crystal  space group  system  theory  remark  r2SCAN E_act for NH3_ads dissociation [eV]  dissociative adsorption barrier of gas-phase NH3 (r2SCAN) [eV]  r2SCAN dissociative adsorption energy of NH3 (adjacent fragments) [eV]  r2SCAN saddle-point energy for NH3 dissociation [eV]
SnY3Te2  No. 15  (1 0 -1) slab  r²SCAN  on (10−1), N next to Y, H to Sn and Y  1.24  0.15  -0.43  0.15